DFT results

Formula; Space group; Case; Functional; Remark; Energy of cleavage [J/m²]
Ga2TeSe; #62; 2D sheet, 2 ML; rVV10; -; 0.30
Ga2SeS; #44; 2D sheet, 1 layer thick; r2SCAN+D3(BJ); -; 0.26
ZrHfSe3Te; #12; 2D sheet, 1 layer thick; r2SCAN+D3(BJ); doubtful: differences from other cells or methods may come from unequal k-meshes, smearings or other settings; 0.34
nickel diselenide (NiSe2); #164; 2D sheet, 2 ML; rVV10; -; 0.71
nickel monoselenide (NiSe); #166; 2D sheet, 1 layer thick; r2SCAN+D3(BJ); -; 0.56
Ge2STe; #26; 2D sheet, 2 ML; r2SCAN+rVV10; -; 0.48
VMgI4; #10; 2D sheet, 2 ML; MACE-MPA-0+D3(BJ) (machine-learned potential); -; 0.22
ZrTe; P4/nmm; sheet, 2 layers; r2SCAN+D3(BJ); -; 0.65
Ga4Se3S; C2/m; sheet, 1 layer; r2SCAN+D3(BJ); -; 0.27
Pt2Se3Te; #12; 2D sheet, 2 ML; r2SCAN+rVV10; -; 0.41
Ga2In4Te3Se3; #8; 2D sheet, 1 layer thick; rVV10; -; 0.34
SnTe2; R-3m; sheet, 1 layer; SCAN+rVV10; -; 0.37
germanium(II) telluride (GeTe); #166; 2D sheet, 2 ML; rVV10; -; 0.38
InGeS3; P-31m; sheet, 1 layer; SevenNet-l3i5+D3(BJ) (machine-learned potential); -; 0.32
Bi2S2Se; #166; 2D sheet, 2 ML; rVV10; -; 0.38
Lu2CAt2; #164; 2D sheet, 1 layer thick; r2SCAN+D3(BJ); -; 0.32